First-principles data

DD-RSH-CAM run on InAl3P4 (P-43m), vanadium (V, which isn't a vacancy) on Al's site, an ordered alloy finished: shortest V–P bond length, q = 0 = 2.42 Å, off-center distance of the V dopant, charge state 0 = 0.01 Å, shortest V–P bond length, q = -1 = 2.48 Å, off-center distance of the V dopant, charge state -1 = 0.11 Å